DFT results

crystal	case	method	remark	result
non-crystalline HfO2 with 6.7 surface OH groups per square nanometer	reaction MoCp2H2 → MoH(C5H5)2* + H* (MoCp2H2 = bis(cyclopentadienyl)dihydridomolybdenum), 1.19 nm² cell, gas at 10 Pa	transition-state theory on r²SCAN+rVV10	this method missed its lab check on sticking probabilities; from a constrained structure, not a true saddle; one patch of a glass that a learned potential made; the product can fall back, so it assumes a further step that takes 1 s; with estimated vibrations	log10 of the site-normalized net reaction rate in s⁻¹ at 150 °C, with competing channels neglected -18.5; log10 of the site-normalized net reaction rate in s⁻¹ at 250 °C, with competing channels neglected -16.4; log10 of the site-normalized net reaction rate in s⁻¹ at 350 °C, with competing channels neglected -16.1; log10 of the site-normalized net reaction rate in s⁻¹ at 450 °C, with competing channels neglected -15.9
Mo (110), bare	reaction [C4H9S]* + InCp → C5H5* + [C4H9S]In (InCp = (cyclopentadienyl)indium) at a full inhibitor layer of butanethiol (bound by BuSH → C4H9S* + ½ H2; 5.9 per nm²), less one molecule per cell,, 1.54 nm² cell, gas at 10 Pa	transition-state theory on r²SCAN+rVV10	not checked against measurements; from a constrained structure, not a true saddle; with estimated vibrations	log10 of the site-normalized net reaction rate in s⁻¹ at 150 °C, with competing channels neglected -19.6; log10 of the site-normalized net reaction rate in s⁻¹ at 250 °C, with competing channels neglected -14.7; log10 of the site-normalized net reaction rate in s⁻¹ at 350 °C, with competing channels neglected -11.4
bare W(110)	reaction [C4H9S]* + AlCl3 → Cl* + [C4H9S]AlCl2* at a full inhibitor layer of butanethiol (bound by BuSH → C4H9S* + ½ H2; 6.1 per nm²), 1.48 nm² cell, gas at 10 Pa	transition-state theory on optB88-vdW//r²SCAN+rVV10	not checked against measurements; from a constrained structure, not a true saddle; other bonds change too; the top may be a constrained point on the way into the layer; with estimated vibrations	log10 of the site-normalized net reaction rate in s⁻¹ at 150 °C, with competing channels neglected -29.7; log10 of the site-normalized net reaction rate in s⁻¹ at 250 °C, with competing channels neglected -23.9; log10 of the site-normalized net reaction rate in s⁻¹ at 350 °C, with competing channels neglected -19.9
bare Ru(0001)	reaction HfCl4 → HfCl3* + Cl* at a full inhibitor layer of butyltrihydroxysilane (bound by Si(nBu)(OH)3 → SiC4H11O3* + ½ H2; 5.1 per nm²), 1.57 nm² cell, gas at 10 Pa	transition-state theory on r²SCAN+rVV10	not checked against measurements; from a constrained structure, not a true saddle; the inhibitors move aside, over an unknown barrier; the product can fall back, so it assumes a further step that takes 1 s; the top may be a constrained point on the way into the layer; the top of the way in, as none of the reaction's own was located; with estimated vibrations	log10 of the site-normalized net reaction rate in s⁻¹ at 150 °C, with competing channels neglected -5.3; log10 of the site-normalized net reaction rate in s⁻¹ at 250 °C, with competing channels neglected -6.8; log10 of the site-normalized net reaction rate in s⁻¹ at 350 °C, with competing channels neglected -7.8
amorphous Si3N4 with 4.3 F and 4.3 NH per nm²	reaction F* + Hf(NEtMe)4 → NEtMe* + HfF(NEtMe)3 (Hf(NEtMe)4 = tetrakis(ethylmethylamido)hafnium), 1.16 nm² cell, gas at 10 Pa	transition-state theory on optB88-vdW//r²SCAN+rVV10	r2SCAN+rVV10 missed its lab check on sticking probabilities; crowded by its periodic images; its edge-sharing tetrahedra may be unusually reactive; one patch of a glass that a learned potential made; the slab has a lower form; with estimated vibrations	log10 of the site-normalized net reaction rate in s⁻¹ at 150 °C, with competing channels neglected 0.1; log10 of the site-normalized net reaction rate in s⁻¹ at 250 °C, with competing channels neglected -1.0; log10 of the site-normalized net reaction rate in s⁻¹ at 350 °C, with competing channels neglected -1.6; log10 of the site-normalized net reaction rate in s⁻¹ at 450 °C, with competing channels neglected -2.1
pristine (100) surface of TiN	reaction MoO2Cl2 → MoO2Cl* + Cl* at a full inhibitor layer of butanoic acid (bound by nPrCOOH → C4H7O2* + ½ H2; 5.6 per nm²), 1.78 nm² cell, gas at 10 Pa	transition-state theory on optB88-vdW//r²SCAN+rVV10	not checked against measurements; from a constrained structure, not a true saddle; its electronic state is in doubt; the adsorbed precursor is ionized, so this holds only at about one per cell; the final products' energy is unknown; with estimated vibrations	log10 of the site-normalized net reaction rate in s⁻¹ at 250 °C, with competing channels neglected -25.9; log10 of the site-normalized net reaction rate in s⁻¹ at 400 °C, with competing channels neglected -20.6; log10 of the site-normalized net reaction rate in s⁻¹ at 550 °C, with competing channels neglected -17.2
Cu (111), bare	reaction HfCp(OMe)3 → Hf(C5H5)(OMe)2* + OMe* (HfCp(OMe)3 = (cyclopentadienyl)trimethoxohafnium) at a full inhibitor layer of aniline (bound by aniline → C6H6N* + ½ H2; 5.4 per nm²), less one molecule per cell,, 1.48 nm² cell, gas at 10 Pa	transition-state theory on r²SCAN+rVV10	not checked against measurements; a structure isn't fully relaxed; from a constrained structure, not a true saddle; the final products' energy is unknown; with estimated vibrations	log10 of the site-normalized net reaction rate in s⁻¹ at 150 °C, with competing channels neglected -30.8; log10 of the site-normalized net reaction rate in s⁻¹ at 250 °C, with competing channels neglected -25.7; log10 of the site-normalized net reaction rate in s⁻¹ at 350 °C, with competing channels neglected -22.2
non-crystalline SiO2 with 4.1 surface OH groups per square nanometer	reaction O-H* + TiI4 → O-TiI3* + HI at a full inhibitor layer of (dimethylamino)trimethylsilane (bound by SiMe3(NMe2) + H* → SiC3H9* + C2H7N; 2.8 per nm²), 1.45 nm² cell, gas at 10 Pa	transition-state theory on rev-vdW-DF2//r²SCAN+rVV10	not checked against measurements; one patch of a glass that a learned potential made; the slab has a lower form; with estimated vibrations	log10 of the site-normalized net reaction rate in s⁻¹ at 250 °C, with competing channels neglected -22.8; log10 of the site-normalized net reaction rate in s⁻¹ at 400 °C, with competing channels neglected -18.2; log10 of the site-normalized net reaction rate in s⁻¹ at 550 °C, with competing channels neglected -15.2